Calculated properties

1. the gas-phase reaction Zr(CH2Ph)(NMe2)3 → Zr(NMe2)3 + CH2Ph: a collision-limit estimate on CCSD(T)//PBE0-D3(BJ) (remark: not checked against measurements) log10 of the upper limit to the high-pressure-limit rate constant (s⁻¹) at 200 °C -11.2, log10 of the upper limit to the high-pressure-limit rate constant (s⁻¹) at 300 °C -5.7, log10 of the upper limit to the high-pressure-limit rate constant (s⁻¹) at 400 °C -1.9
2. Al adatom on the Al-terminated D0_22 Al₃Nb(110) surface, ideal surface with the energetically preferred termination: RPBE + transition-state theory with r2SCAN vibrations (remark: the same calculation in r2SCAN missed its lab check on pure metals' adatoms) base-10 logarithm of the defect diffusion coefficient (cm²/s) parallel to [-110] at 300 °C -8.5, lg(δD) for surface mass transport parallel to [-110], δD in cm³/s, T = 100 °C, stoichiometric crystal -27.3, lg(δD) for surface mass transport parallel to [-110], δD in cm³/s, T = 300 °C, stoichiometric crystal -20.7, lg(δD) for surface mass transport parallel to [-110], δD in cm³/s, T = 400 °C, stoichiometric crystal -18.8
3. Pt adatom on bare GaAs(110), reactive adsorption included: r2SCAN+rVV10 (remark: this method missed its lab check; it reacts with the surface, and a lower structure may well be missing) adatom adsorption energy vs. free atom, sign chosen so that positive means bound 5.07 eV
4. *OCHC(O)O + *O → *OC(O)CO + *OH on Cu(111): RPBE//rev-vdW-DF2 (remark: not checked against measurements) surface reaction energy ΔE, each adsorbate in its own cell 0.42 eV